Computed values

The reaction O-H* + MoF6 → O-MoF5* + HF (first ligand exchange) on hydroxylated m-HfO2(-111) with 2.3 terminal and 2.3 bridging OH groups per nm² (slab model with a 1.31 nm² lateral cell) was studied in r²SCAN+rVV10 (remark: other bonds change too), where its zero-point vibrational energy (ZPVE) correction to the barrier height, measured from the adsorbed state equals -0.12 eV, its ZPE correction to the transition state energy, referenced to the separated reactants equals -0.02 eV, its change in zero-point energy on adsorption, before reaction equals 0.10 eV and its ZPE(separated products) − ZPE(separated reactants) equals -0.05 eV. HCOOH* dissociation into HCO* and OH* on W(110) was studied in rev-vdW-DF2, where its TS C···O distance (bond cleavage) equals 1.87 angstrom, its TS imaginary mode frequency with a frozen slab (absolute value) equals 411 1/cm, its q_Bader(ads) at the TS equals -1.17 e and its change in forward activation energy on including zero-point energy equals -0.07 eV. Within transition-state theory on RPBE with r²SCAN+rVV10's prefactor, a single In adatom on Ru(0001) (remark: the same calculation in r2SCAN+rVV10 missed its lab check on barriers; only a scale, as the barrier is under 3 kT) is found to have a jump rate per path along the easiest diffusion direction at 25 °C of 1.9e+11 s⁻¹, a jump rate per path along the easiest diffusion direction at 100 °C of 2.8e+11 s⁻¹, a jump rate per path along the easiest diffusion direction at 250 °C of 4.3e+11 s⁻¹ and a jump rate per path along the easiest diffusion direction at 400 °C of 5.5e+11 s⁻¹. gaseous Ru(CO)(PH3) (name: carbonyl(phosphine)ruthenium) was studied in B2GP-PLYP-D3(BJ)//ωB97X-D3(BJ) (remark: not checked against measurements; a ground state's spin is unsure), where its vertical ionisation energy (VIE) equals 7.11 eV, its AIE equals 6.62 eV and its EA_adiab equals 1.29 eV. A Ga atom (with a share of the trapped electrons; neighbours O at 1.85, 1.90 and 1.93 Å; nearest metal In at 2.91 Å; 3.12 Å from the defect) at an O vacancy holding one H (charge -1; as H on metal; the missing O was bonded to 2 In and 1 Ga; nearest metals In at 1.9 Å, In at 2.5 Å, Ga at 3.1 Å, Ga at 3.7 Å and Ga at 3.8 Å) in a-InGaZnO4 was studied in LAK ΔSCF on r²SCAN geometries (remark: not checked against measurements; a learned potential made the glass; it may ionize in a larger cell; metals trap two of the electrons, and in HSE06 such forms are almost never as stable as charge +1; without the cell's charged background, about 0.2 eV higher per unit of positive charge), where its Ga 2p BE shift vs. mean Ga BE of the defect-free film equals -1.15 eV. Within r²SCAN, an N vacancy in a stack of orthorhombic Hf0.5Zr0.5O2 between TiN(111) electrodes (6-fold Ti-coordinated site in the electrode, 1.2 Å from interface 1, 6.3×10¹³ cm⁻²) (remark: one site in one model; not checked against measurements) is found to have a defect formation energy for electrons exchanged with the electrode Fermi level, with respect to N2 molecules of 3.36 eV. Within rev-vdW-DF2//r²SCAN+rVV10, the reaction O-[C3H9Si]* + Hf(OiPr)4 → O-Hf(OiPr)3* + [C3H9Si]OiPr (Hf(OiPr)4 = tetraisopropoxohafnium) at a full inhibitor layer of (dimethylamino)trimethylsilane (bound by SiMe3(NMe2) + H* → SiC3H9* + C2H7N; 2.8 per nm²) on amorphous SiO2 with 4.1 OH per nm² (1.45 nm² cell) (remark: not checked against measurements; one patch of a glass that a learned potential made; the slab has a lower form) is found to have a ΔE_rxn (separated reactants → adsorbed products) of -0.55 eV. Within r²SCAN, B-doped wurtzite AlN with B on 16.7% of cation sites ((0001) growth plane, +2% biaxial strain, disorder represented by a single quasi-random Al40B8N48 supercell) (remark: the same calculation in r2SCAN+rVV10 missed its lab check) is found to have an ε_xx^∞ (x ⊥ c) of 4.39 and an electronic dielectric constant along [0001] of 4.49.